First-principles data

| formula | case | functional | remark | result |
|---|---|---|---|---|
| Ru(0001), with a quarter layer of O in hcp hollows (2×2) | band of the antisymmetric Ru-C stretch of CH bonded to two C and Ru (mixed with the skeletal bend at CH bonded to two C and Ru; the higher in wavenumber of 2 such; one mode per cell) at the reacting site after the step RuCp2 → C10H9Ru* + H* (RuCp2 dissociates at a C-H bond of a ring), 1.0 nm² cell | r2SCAN+rVV10 | the product may have lower forms | bond length averaged over the stretching bonds 2.171 Å; Cartesian force constant of the bonded pair projected onto the bond axis 6.4 eV/Å²; assigned motion's contribution to the vibrational band 48 % |
| alpha-cristobalite SiO2 (101) surface carrying 4.9 × 10¹⁴ single silanols/cm² | band of the O-H stretch of weakly hydrogen-bonded OH bonded to La and Si (mixed with the O-H stretch of weakly hydrogen-bonded OH bonded to Si; one mode per cell) at the reacting site after the step La-O-H* + Hf(NMe2)4 → La-O-Hf(NMe2)3* + HNMe2 (earlier: LaCp3 binds at O-H and loses Cp as CpH, then H2O replaces the grafted group's Cp with OH, releasing CpH (twice)), simulation cell of 1.6 nm² | PBEsol | another conformer than in r2SCAN+rVV10; other bonds also changed, which the equation doesn't show; the product may have lower forms | bond length averaged over the stretching bonds 0.983 Å |
| amorphous InGaZnO4 with 6.9 OH per nm² | band of the O-H stretch of hydrogen-bonded OH bonded to Ga and In (one mode per cell) at the reacting site before the step O-SiH3* + H2O → O-SiH2(OH)* + H2 (earlier: SiH3(NiPr2) binds at O-H and loses NiPr2 as HNiPr2), 1.2 nm² cell | r2SCAN+rVV10 | one small patch, and a learned potential made the glass | bond length averaged over the stretching bonds 0.983 Å; Cartesian force constant of the bonded pair projected onto the bond axis 40.2 eV/Å²; HB length (H...O) 1.82 Å |
| hydroxylated m-HfO2(-111) surface (OH coverage: 2.3 nm⁻² terminal, 2.3 nm⁻² bridging) | band of the Si-N stretch of N bonded to two C, Hf and Si (mixed with the symmetric Si-C stretch of CH3 bonded to Si; one mode per cell) at the reacting site after the step O-H* + SiMe2(NMe2)2 → O-SiMe2(NMe2)* + HNMe2, simulation cell of 1.3 nm² | r2SCAN+rVV10 | the product may have lower forms | bond length averaged over the stretching bonds 1.818 Å; Cartesian force constant of the bonded pair projected onto the bond axis 11.8 eV/Å²; assigned motion's contribution to the vibrational band 30 % |
| β-Si3N4(0001) with NH2 and NH coverages of 6.0 and 6.0 nm⁻² | band of the symmetric N-H stretch of hydrogen-bonded NH2 bonded to Hf and Si (one mode per cell) at the reacting site after the step N-H* + HfI4 → N-HfI3* + HI, simulation cell of 1.5 nm² | PBEsol | the product may have lower forms | bond length averaged over the stretching bonds 1.031 Å |
| 2×1-reconstructed (100) face of silicon with one hydrogen atom chemisorbed on every dimer atom | band of the Si-H stretch of SiH bonded to three Si (5 modes per cell) at the reacting site before the step Si-H* + MoOCl4 → Si-MoOCl3* + HCl, simulation cell of 1.2 nm² | rev-vdW-DF2 | - | bond length averaged over the stretching bonds 1.505 Å |
| surface-hydroxylated α-Al2O3(0001) with bridge-bonded OH at an areal density of 15.3 nm⁻² | band of the Al-O stretch of OH bonded to two Al (the higher in wavenumber of 2 such; 3 modes per cell) at the reacting site after the step O-H* + Hf(MeCp)2Me(OMe) → O-Hf(MeCp)2(OMe)* + CH4, simulation cell of 1.4 nm² | PBEsol | the product may have lower forms | bond length averaged over the stretching bonds 1.799 Å |